Simulation summary

Y4AsS2 in C2/m by DFT-r2SCAN => ρλ along the worst axis 40.3 ×10⁻¹⁶ Ω m²
Ru2GdCe2 in C2/c by DFT-r2SCAN => ρλ along the worst axis 49.9 ×10⁻¹⁶ Ω m²
SnMgY in Pnma by DFT-r2SCAN => ρλ along the worst axis 39.8 ×10⁻¹⁶ Ω m², spin polarization of the current 14 %
LaCu5Ga7 in Imm2 by DFT-r2SCAN => ρλ along the worst axis 17.9 ×10⁻¹⁶ Ω m²
Pt2RhY in P4/mmm by DFT-r2SCAN => ρλ along the worst axis 8.15 ×10⁻¹⁶ Ω m²
NiCoSe4 in P21/c by DFT-r2SCAN => ρλ along the worst axis 64.3 ×10⁻¹⁶ Ω m², spin polarization of the current 100 %
CuNiCoS4 in Imma by DFT-r2SCAN => ρλ along the worst axis 48.4 ×10⁻¹⁶ Ω m²
Pt6Ca2Ge3 in P-62m by DFT-r2SCAN => ρλ along the worst axis 26.3 ×10⁻¹⁶ Ω m²
AlZn4Ba5 in P4/mmm by DFT-r2SCAN => ρλ along the worst axis 26.1 ×10⁻¹⁶ Ω m²
Sn3Hf5S in P63/mcm by DFT-r2SCAN => ρλ along the worst axis 44.0 ×10⁻¹⁶ Ω m²
GaNbRu2 in P4/mmm by DFT-r2SCAN => ρλ along the worst axis 42.9 ×10⁻¹⁶ Ω m²
GaZnZr6 in P4/mmm by DFT-r2SCAN => ρλ along the worst axis 12.9 ×10⁻¹⁶ Ω m²
Zn2Rh7Ca3 in R-3m by DFT-r2SCAN => ρλ along the worst axis 50.0 ×10⁻¹⁶ Ω m²
HfRh2Si in Cmcm by DFT-r2SCAN => ρλ along the worst axis 21.2 ×10⁻¹⁶ Ω m²
AgMnLaSi2 in I-4m2 by DFT-r2SCAN => ρλ along the worst axis 25.2 ×10⁻¹⁶ Ω m², spin polarization of the current 46 %
SnAuTi4N2 in P-6m2 by DFT-r2SCAN => ρλ along the worst axis 58.8 ×10⁻¹⁶ Ω m²
Sc2GeSe in R-3m by DFT-r2SCAN => ρλ along the worst axis 54.5 ×10⁻¹⁶ Ω m²
Ag4MgSc in Cmmm by DFT-r2SCAN => ρλ along the worst axis 12.8 ×10⁻¹⁶ Ω m²
Ag5Se2F in Cm by DFT-r2SCAN => ρλ along the worst axis 191 ×10⁻¹⁶ Ω m²
GaCuY2Ge2 in Pmm2 by DFT-r2SCAN => ρλ along the worst axis 23.3 ×10⁻¹⁶ Ω m²
Sn2AuPt in P-3m1 by DFT-r2SCAN => ρλ along the worst axis 13.9 ×10⁻¹⁶ Ω m²
RhCoSc2 in P4/mmm by DFT-r2SCAN => ρλ along the worst axis 19.4 ×10⁻¹⁶ Ω m², spin polarization of the current 12 %
Ga3RuSc3 in C2/m by DFT-r2SCAN => ρλ along the worst axis 72.2 ×10⁻¹⁶ Ω m²
Au2Ba3 in R-3 by DFT-r2SCAN => ρλ along the worst axis 44.1 ×10⁻¹⁶ Ω m², spin polarization of the current 6 %